First-principles data

Crystal, System, Theory, Remark, Initial-state Zn 1s binding energy relative to the average for zinc in the defect-free film [eV], "Zn 1s BE shift (initial state only, same atom, defective minus pristine) [eV]"
amorphous indium zinc oxide with an atomic In:Zn ratio of 1:5, "Zn atom (bonded to 4 O; 3.57 Å from the defect) at an O vacancy (charge 0; the missing O was bonded to 4 Zn; nearest metals Zn at 1.7 Å, Zn at 1.8 Å, Zn at 1.9 Å, Zn at 2.1 Å and Zn at 3.2 Å)", DFT-r2SCAN, not checked against measurements; a learned potential made the glass; it may ionize in a larger cell; with the core hole its sign may differ, -0.07, 0.06
amorphous In-Zn oxide (In:Zn = 1:3), "Zn atom (neighbours O at 1.87, 1.89 and 1.90 Å; nearest metal Zn at 2.72 Å; 3.52 Å from the defect) at interstitial H (charge +1; as a hydroxyl; nearest metals Zn at 2.3 Å, Zn at 2.5 Å, In at 2.6 Å, In at 2.9 Å and Zn at 2.9 Å)", DFT-r2SCAN, "not checked against measurements; a learned potential made the glass; includes a lasting rearrangement of the glass; without the cell's charged background, about 0.2 eV higher per unit of positive charge; with the core hole its sign may differ", 0.88, 0.77
amorphous indium zinc oxide with an atomic In:Zn ratio of 1:1, "Zn atom (with a share of the trapped electrons; neighbours O at 1.93, 2.03 and 2.15 Å; nearest metal In at 2.60 Å; 1.76 Å from the defect) at an O vacancy (charge 0; the missing O was bonded to 1 In and 2 Zn; nearest metals In at 1.2 Å, Zn at 1.8 Å, Zn at 1.8 Å, In at 3.4 Å and Zn at 3.5 Å)", DFT-r2SCAN, not checked against measurements; a learned potential made the glass; with the core hole its sign may differ, 1.04, 1.27
amorphous InGaZnO_x (In/Ga/Zn molar ratio 1/3/6), "Zn atom (with a share of the trapped electrons; neighbours O at 1.94, 1.99 and 2.01 Å; nearest metal In at 2.61 Å; 2.53 Å from the defect) at an O vacancy holding one H (charge -1; as H on metal; the missing O was bonded to 1 Ga and 2 Zn; nearest metals Ga at 1.8 Å, Zn at 1.9 Å, Zn at 2.5 Å, Ga at 2.9 Å and Zn at 3.4 Å)", DFT-r2SCAN, "not checked against measurements; a learned potential made the glass; it may ionize in a larger cell; metals trap two of the electrons, and in HSE06 such forms are almost never as stable as charge +1; without the cell's charged background, about 0.2 eV higher per unit of positive charge; with the core hole its sign may differ", 0.62, 0.89